crystal & space group & case & theory & result \\
\hline
AlB2-type hafnium diboride & P6/mmm, #191 & Rh$_\text{Hf}$ center, 1 in every 8 substituted & MGGAC & density of states within about 0.4 eV of the Fermi level 0.200 states/eV per atom \\
Al$_{6}$CuPt & Pmmm, #47 & V$_\text{Al}$ (q = 0) center (site 2 of 3), calculated in a cell of 32 atoms & PBEsol & density of states within about 0.4 eV of the Fermi level 0.382 states/eV per atom \\
WAs2 & C2/m & Sc substituting for W, 1 in 12 & HSE03 & density of states within about 0.4 eV of the Fermi level 0.322 states/eV per atom \\
Au$_{3}$Ba$_{2}$GeSn$_{4}$ & P$\bar{4}$m2, #115 & - & r²SCAN+D3(BJ)+SOC & density of states within about 0.4 eV of the Fermi level 0.355 states/eV per atom \\
Mg2VO4 & Fd-3m & - & PBEsol & density of states within about 0.4 eV of the Fermi level 0.369 states/eV per atom; spin polarisation near the Fermi level 99.85 %; largest spin moment on one atom 0.956 μB \\
AlOSr$_{3}$ & Pm$\bar{3}$m, #221 & - & r²SCAN & density of states within about 0.4 eV of the Fermi level 0.659 states/eV per atom; shear modulus (Hill average) 22.40 GPa; Young's modulus (Hill average) 57.30 GPa; elastic constant C11 58.40 GPa; elastic constant C12 35.70 GPa; elastic constant C44 35.21 GPa \\
CuO (copper monoxide) & P4$_{2}$/mmc, #131 & - & HSE06 & density of states within about 0.4 eV of the Fermi level 0.388 states/eV per atom \\
Zr5Sn3P & P63/mcm & Pb substituting for Sn, 1 in 12 & r²SCAN & density of states within about 0.4 eV of the Fermi level 0.493 states/eV per atom \\